| crystal | symmetry | case | functional | result |
|---|---|---|---|---|
| Ti$_4$Co$_3$NiSi$_4$ | Pm, monoclinic | - | r²SCAN | calculated density 5.812 g/cc; mean nearest-neighbor separation 2.377 Å; lattice constant a 6.113 Å; lattice parameter b 3.670 Å; c 6.868 Å; conventional unit cell angle β 90.38 deg |
| (100)-oriented Mg$_2$ScSn$_3$ surface | Cmmm, orthorhombic | 6.7 Å thick | GGA-PBEsol | vacuum work function 4.06 eV |
| (100)-oriented CsGaSe$_2$ surface | C2/c, monoclinic | 10.5 Å thick | HSE | ionization potential 5.37 eV |
| (010)-oriented HfZrSn surface | Pnma, orthorhombic | 9.6 Å thick | HSE | vacuum work function 4.17 eV |